According to r2SCAN, O substituting for N (site 8 of 8) in ScIn3Ga4N8 (Pm) (1 in 16) has a substitution energy E_sub of -1.49 eV.
At the BEEF-vdW level, Nb substituting for Ti (3-fold site) in Ti2WC2 (R3m) (1 in 14) shows a substitution energy E_sub of 0.24 eV.
According to HSE06, Cu substituting for Cd in BaCdOSe (P63mc) (1 in 8) (remark: doubtful: it includes the strain energy of another functional's geometry) has a substitution energy E_sub of 1.64 eV.
According to r2SCAN, Sb substituting for Ge (site 6 of 7) in Ge7S2Se2Te3 (Cm) (1 in 28) has a substitution energy E_sub of 0.80 eV.
At the PET-OMat-S (machine-learned potential) level, the Al_Ge defect (site 1 of 2) in trigonal Ti2Ge (P31m, #157) (1/9 substitution) shows a substitution energy E_sub of 1.46 eV.
At the r2SCAN+rVV10 level, Cd substituting for Ga (site 1 of 2) in In3Ga2AlN6 (R3) (1 in 4) shows a substitution energy E_sub of 3.01 eV.
At the r2SCAN level, the C_N defect in orthorhombic Ti4BN2 (Cmcm, #63) (1/12 substitution) shows a substitution energy E_sub of 2.01 eV.
At the HSE06 level, the N_O defect (site 3 of 3) in triclinic K2LiBO3 (P1, #1) (1/18 substitution) shows a substitution energy E_sub of 5.13 eV.
According to LDA, P substituting for S (site 3 of 3) in Pb4S3Se (Cmmm) (1 in 12) has a substitution energy E_sub of 1.72 eV.
According to LDA, the B_P defect (site 4 of 4) in black zinc diphosphide (1/16 substitution) (remark: doubtful: it includes the strain energy of another functional's geometry) has a substitution energy E_sub of 2.31 eV.
At the PBEsol level, the Pb_Al defect in tetragonal Rh3Al (I4/mmm, #139) (1/8 substitution) shows a substitution energy E_sub of 2.43 eV.
According to r2SCAN+SOC, the Ba_Sr defect (4-fold site) in orthorhombic Sr5Ag3 (Fmmm, #69) (1/20 substitution) (remark: doubtful: it includes the strain energy of another functional's geometry) has a substitution energy E_sub of 0.10 eV.